Computed values

Formula, Symmetry, System, Method, Remark, Result
cubic AlIrW6, "Pm-3, no. 200", "point defect Hg_Al, 1 in 4", PBEsol, -, density of states within about 0.4 eV of the Fermi energy 0.762 states/eV per atom
cubic AlCu2Ti, "Fm-3m, no. 225", "point defect Ni_Al, 1 in 8", PBEsol, -, density of states within about 0.4 eV of the Fermi energy 0.420 states/eV per atom
TiTa3Co8, P-4m2, "W substituting for Ta (next to 12 Co and 4 Ta), 1 in 6", r²SCAN, -, density of states within about 0.4 eV of the Fermi energy 1.065 states/eV per atom; electron spin polarization in an energy window around EF -5.87 %; total spin moment ms of the cell 23.44 Bohr magnetons; largest local spin magnetic moment μ_spin 1.540 Bohr magnetons
Sc6PtTe2, P31m, "neutral Sc vacancy (12-fold site), 27-atom cell", HSE06, -, density of states within about 0.4 eV of the Fermi energy 0.664 states/eV per atom
Pt2Cu13, P-1, -, HSE06, -, density of states within about 0.4 eV of the Fermi energy 0.251 states/eV per atom
tetragonal AuIr2Si2, "I4/mmm, no. 139", "point defect Sb_Si, 1 in 18", r²SCAN, -, density of states within about 0.4 eV of the Fermi energy 0.184 states/eV per atom
SeTeW, -, "point defect Ga_W in a sheet, 12.5% Ga", mTASK, -, density of states within about 0.4 eV of the Fermi energy 0.199 states/eV per atom
orthorhombic Ag5Au6Cu, "Immm, no. 71", -, HSE06, -, density of states within about 0.4 eV of the Fermi energy 0.230 states/eV per atom
ScRuGa3, Pm-3m, -, LDA, -, density of states within about 0.4 eV of the Fermi energy 0.372 states/eV per atom
rhombohedral Pt3Se4, "R-3m, no. 166", -, rVV10, -, density of states within about 0.4 eV of the Fermi energy 0.374 states/eV per atom
ZrTe3, P21/m, "Br substituting for Te (site 3 of 3), 1 in 24", rMS-RPBEl, doubtful, density of states within about 0.4 eV of the Fermi energy 0.262 states/eV per atom
tetragonal Al3Ru2, "I4/mmm, no. 139", -, vdW-DF3-opt1, -, density of states within about 0.4 eV of the Fermi energy 0.330 states/eV per atom
trigonal Au3CuNi2Sn6, "P-3m1, no. 164", "neutral point defect Cu_Au (next to 1 Cu, 1 Ni and 6 Sn), 36-atom cell", HISS, -, density of states within about 0.4 eV of the Fermi energy 0.309 states/eV per atom
MnCo3Ru2, Amm2, -, r²SCAN, -, density of states within about 0.4 eV of the Fermi energy 1.210 states/eV per atom
hexagonal AlC2STi4, "P-6m2, no. 187", -, optB88-vdW, -, density of states within about 0.4 eV of the Fermi energy 0.361 states/eV per atom
hexagonal Ba2Ga5InSr3, "P-6m2, no. 187", "point defect Pb_Ga (3-fold site), 1 in 20", HSE06, -, density of states within about 0.4 eV of the Fermi energy 0.490 states/eV per atom
tetragonal Pd6TaV, "P4/mmm, no. 123", -, HSEsol, -, density of states within about 0.4 eV of the Fermi energy 0.208 states/eV per atom; largest local spin magnetic moment μ_spin 2.200 Bohr magnetons
BaLaAgO4, I4mm, -, r²SCAN, -, density of states within about 0.4 eV of the Fermi energy 0.221 states/eV per atom
trigonal CoFe2, "P-3m1, no. 164", -, r²SCAN, -, density of states within about 0.4 eV of the Fermi energy 0.439 states/eV per atom; electron spin polarization in an energy window around EF -41.52 %; largest local spin magnetic moment μ_spin 2.850 Bohr magnetons
Nb3Rh, Pm-3n, "Au substituting for Rh, 6.25% Au", HISS, -, density of states within about 0.4 eV of the Fermi energy 0.565 states/eV per atom
orthorhombic Cu10ScZr, "Pmmm, no. 47", "neutral point defect V_Cu (site 4 of 5), 24-atom cell", HISS, -, density of states within about 0.4 eV of the Fermi energy 0.466 states/eV per atom
hexagonal C2InZnZr4, "P-6m2, no. 187", "point defect Au_Zn, 1 in 4", optPBE-vdW, -, density of states within about 0.4 eV of the Fermi energy 0.575 states/eV per atom
Sr2AgGa3Al4, P-4m2, "Cd substituting for Ag, 1 in 4", r²SCAN+SOC, -, density of states within about 0.4 eV of the Fermi energy 0.238 states/eV per atom
trigonal HfMoN4Zr2, "P3m1, no. 156", "neutral point defect V_Hf, 32-atom cell", HSE06, -, density of states within about 0.4 eV of the Fermi energy 0.325 states/eV per atom
rhombohedral CaF2Sr, "R-3m, no. 166", "point defect O_F, 12.5% O", r²SCAN, "doubtful: the average over energy may be far from the value at the Fermi level itself, and can even change the other way", density of states within about 0.4 eV of the Fermi energy 0.266 states/eV per atom
Sr2Rh3AgSb4, P-4m2, -, BEEF-vdW, -, density of states within about 0.4 eV of the Fermi energy 0.580 states/eV per atom
hexagonal MoPt5, "P-62m, no. 189", "neutral point defect V_Pt (next to 2 Mo and 10 Pt), 36-atom cell", PBEsol, -, density of states within about 0.4 eV of the Fermi energy 0.979 states/eV per atom
TaB, Cmcm, "Zr substituting for Ta, 1 in 14", PBEsol, -, density of states within about 0.4 eV of the Fermi energy 0.193 states/eV per atom
Sc2PdCuAl4, Amm2, "Nb substituting for Sc (next to 10 Al and 3 Cu), 1 in 8", HSEsol, -, density of states within about 0.4 eV of the Fermi energy 0.275 states/eV per atom
cubic InNi3, "Pm-3m, no. 221", "point defect Ge_In, 25% Ge", r²SCAN, -, density of states within about 0.4 eV of the Fermi energy 0.731 states/eV per atom; electron spin polarization in an energy window around EF -44.58 %; total spin moment ms of the cell 3.013 Bohr magnetons; largest local spin magnetic moment μ_spin 0.283 Bohr magnetons
α′-Ag3In, -, "point defect Ge_Ag, 1 in 24", r²SCAN, -, density of states within about 0.4 eV of the Fermi energy 0.295 states/eV per atom
trigonal Co2IrTi3, "P-3m1, no. 164", "point defect Rh_Co (site 2 of 3), 1 in 12", r²SCAN, -, density of states within about 0.4 eV of the Fermi energy 0.599 states/eV per atom; electron spin polarization in an energy window around EF 52.63 %; total spin moment ms of the cell 15.61 Bohr magnetons; largest local spin magnetic moment μ_spin 1.637 Bohr magnetons